r2SCAN predicts that AlZr3 [Pmm2] has a computed band gap of 0.0 eV. In the lab, AlZr3 (Pm-3m) shows a band gap of 0 eV (a metal, no gap).